Calculated properties

bare Ti(0001), ordered monolayer of the amine C12H27N (R-NH2 → RNH2*, R = dodecyl) | BEEF-vdW on rev-vdW-DF2 geometries (remark: not checked against measurements; r2SCAN+rVV10's magnetism here may be an artefact; a small difference, which magnifies errors; at one density or more, without spin, though the layer may be magnetic) | reaction energy ΔE_r per molecule inserted into the monolayer (from 3.85 to 4.49 molecules/nm², negative if downhill): -1.9 eV | reaction energy ΔE_r per molecule inserted into the monolayer (from 4.49 to 5.39 molecules/nm², negative if downhill): 0.5 eV
amorphous InZnO_x (In/Zn = 2/1), hydroxyl's O at interstitial H (charge +1) | r2SCAN with a full core hole (remark: such values missed their lab check; a learned potential made the glass; some sites aren't minima in HSE06; some sites include a lasting rearrangement of the glass) | 1σ(ΔE_centroid) for O K-edge absorption over 32 sites: 0.22 eV | O K-edge NEXAFS centroid shift from the defect-free reference at the same atom, averaged over 5 sites with 2 In nearest neighbors: 1.00 eV | 10-site average of the K-edge NEXAFS centroid shift for O bonded to 2 In and 1 Zn, with respect to the same atom in the defect-free cell: 1.09 eV | O K-edge NEXAFS centroid shift from the defect-free reference at the same atom, averaged over 10 sites with 3 In nearest neighbors: 0.97 eV | 3-site average of the K-edge NEXAFS centroid shift for O bonded to 1 In and 1 Zn, with respect to the same atom in the defect-free cell: 1.22 eV | 4-site average of the K-edge NEXAFS centroid shift for O bonded to 1 In and 2 Zn, with respect to the same atom in the defect-free cell: 0.84 eV
Ni3Si [Pm-3m], Pd migration by the vacancy mechanism, on Ni's site, paired with a vacancy of Ni, rich limits set by the pure elements or spontaneous vacancies, ignoring other compounds | optB86b-vdW on r2SCAN geometries (remark: the same calculation in r2SCAN missed its lab check; an upper bound; diffusion in real samples may be far faster) | activation energy for diffusion including vacancy formation in the nickel-rich limit: 2.49 eV | activation energy for diffusion including vacancy formation in the silicon-rich limit: 1.88 eV
theta-Al2O3 [C2/m], vacancy of Al, on the Al site with 4 O neighbours at a mean 1.77 Å, net spin 2 μB at charge +1 and 3 μB at charge 0 | DD-r2SCAN (remark: the spin is unsure) | mass-weighted atomic displacement between the relaxed +1 and 0 charge states: 5.92 amu^½ Å | largest atomic displacement between the +1 and 0 charge states: 0.92 Å